Compound & Symmetry & System & Functional & Remark & Result \\
\hline
Ti$_{2}$Pd$_{9}$Al & P4/mmm & Zn$_{\mathrm{Al}}$ center, 1 in 4 & r²SCAN & - & D(E) averaged from about 0.4 eV below to about 0.4 eV above E$_{F}$ 0.464 states/eV per atom \\
Hf$_{5}$Si$_{3}$ & P6$_{3}$/mcm & Fe$_{\mathrm{Si}}$ center, 1 in 12 & r2SCAN+rVV10 & doubtful: it includes the strain energy of another functional's geometry & ΔE$_{sub}$ 2.51 eV \\
ordered MgS$_{0.5}$Se$_{0.5}$ & I$\bar{4}$2d & - & GGA-PBEsol & - & volume 24.3 Å3/atom \\
Ca3PClI2 & P4/mmm & - & r2SCAN-L & - & orientationally averaged effective hole mass (harmonic average) 0.406 m_0 \\